Calculated properties

crystal; symmetry; system; method; remark; hole mass (harmonic mean over directions) [m_e]; measured
Pb4SnSeTe4; R-3m; -; DFT (r2SCAN); -; 0.136; -
Lu2Zr2O7; C2/m; -; EV93; -; 2.019; -
beta-CuI; P-3m1; -; v2-sregTM; -; 0.762; CuI (F-43m): hole mass = 1.4 m_e (from emission band temperature shift, exciton-electron collision emission)
Sc2Sb2Se3Te3; Cm; -; r2SCAN+D3(BJ); -; 0.509; -
BaCa3Se4; P4/mmm; -; DFT (r2SCAN); -; 0.451; -
CdHg2Zn2S5; R3m; -; DFT (r2SCAN); -; 0.303; -
HfTeSe4; P2/m; 2D sheet, 4 layers; r2SCAN+D3(BJ); doubtful; 0.270; -
RbMg3CdP3; Pmm2; -; DFT (r2SCAN); doubtful; 0.908; -